Mg3YCu3 (0001) surface (P6_3/m, hexagonal), 4.4 Å film / DFT-r2SCAN / D(E) averaged from about 0.2 eV below to about 0.2 eV above EF: 0.665 states/eV per atom
TaPd3 (Pmmn) / DFT-PBEsol / K0: 236 GPa
Ru2Ni3Al5 (100) surface (Cmmm, orthorhombic), 6.1 Å film / HISS / work function Φ: 4.73 eV
H2I3 (Fdd2), S substituting for I (site 1 of 2), 1 in 18 / rVV10 / unit-cell edge length a: 2.954 Å / b: 24.50 Å / unit cell dimension c: 16.90 Å / mean distance between the dopant and its 2 nearest neighbours: 2.584 Å / relative change in volume per atom: -4.317 %
Rh7Ni (Fm-3m) / DFT-r2SCAN / unit-cell edge length a: 7.552 Å
A15 Nb3Ge, Re-for-Nb substitution, 1 in 24 / optB88-vdW / D(E) averaged from about 0.4 eV below to about 0.4 eV above EF: 1.025 states/eV per atom
SrAu2Ga (P6_3/mmc, hexagonal), Cd-for-Au substitution, 1 in 16 / mBEEF (remark: doubtful: it includes the strain energy of another functional's geometry) / energy of substitution: 0.78 eV
ScAsTe (Pnma), (010) surface, 7.8 Å film / WC (remark: doubtful: it includes the strain energy of another functional's geometry) / surface energy σ: 1.04 J/m2